Computed values

- YbNi₄As₂ (space group #136): DFT-r2SCAN optical reflectivity R at 450 nm 44 %, optical reflectivity R at 550 nm 52 %, optical reflectivity R at 633 nm 52 %, optical reflectivity R at 650 nm 53 %
- LaAg₂Zn₅ (space group #71): DFT-r2SCAN optical reflectivity R at 450 nm 62 %, optical reflectivity R at 550 nm 71 %, optical reflectivity R at 633 nm 72 %, optical reflectivity R at 650 nm 72 %
- Ca₂MgIr₄P₃ (space group #115): DFT-r2SCAN optical reflectivity R at 450 nm 50 %, optical reflectivity R at 550 nm 51 %, optical reflectivity R at 633 nm 52 %, optical reflectivity R at 650 nm 53 %
- La2Au6Zn (space group P-3m1): DFT-r2SCAN optical reflectivity R at 450 nm 53 %, optical reflectivity R at 550 nm 63 %, optical reflectivity R at 633 nm 64 %, optical reflectivity R at 650 nm 64 %
- TiVGaN (space group #164): DFT-r2SCAN optical reflectivity R at 450 nm 50 %, optical reflectivity R at 550 nm 52 %, optical reflectivity R at 633 nm 55 %, optical reflectivity R at 650 nm 54 %
- LaMg₂In (space group #123): DFT-r2SCAN optical reflectivity R at 450 nm 55 %, optical reflectivity R at 550 nm 65 %, optical reflectivity R at 633 nm 65 %, optical reflectivity R at 650 nm 64 %
- V3MoMn4 (space group Pmmm): DFT-r2SCAN optical reflectivity R at 450 nm 50 %, optical reflectivity R at 550 nm 48 %, optical reflectivity R at 633 nm 48 %, optical reflectivity R at 650 nm 48 %
- TiMo₂Ge₆ (space group #21): DFT-r2SCAN optical reflectivity R at 450 nm 52 %, optical reflectivity R at 550 nm 56 %, optical reflectivity R at 633 nm 56 %, optical reflectivity R at 650 nm 56 %
- Ca₃Cu₂Si₄ (space group #12): DFT-r2SCAN optical reflectivity R at 450 nm 39 %, optical reflectivity R at 550 nm 41 %, optical reflectivity R at 633 nm 39 %, optical reflectivity R at 650 nm 39 %
- Na₃Cu₄S₄ (space group #55): DFT-r2SCAN optical reflectivity R at 450 nm 20 %, optical reflectivity R at 550 nm 18 %, optical reflectivity R at 633 nm 15 %, optical reflectivity R at 650 nm 15 %
- CoTe₂ (space group #164): r²SCAN+rVV10 optical reflectivity R at 450 nm 51 %, optical reflectivity R at 550 nm 55 %, optical reflectivity R at 633 nm 53 %, optical reflectivity R at 650 nm 52 %
- Ti₇Ga₂ (space group #164): DFT-r2SCAN optical reflectivity R at 450 nm 53 %, optical reflectivity R at 550 nm 54 %, optical reflectivity R at 633 nm 52 %, optical reflectivity R at 650 nm 52 %